With r2SCAN+rVV10, we obtain for Cl₂HK₃ (Immm) an average volume per atom of 28.1 Å³/atom.
Calculations on Ag₃In₆Sr₂ (P6̄2m) with r2SCAN yield an average volume per atom of 26.4 Å³/atom.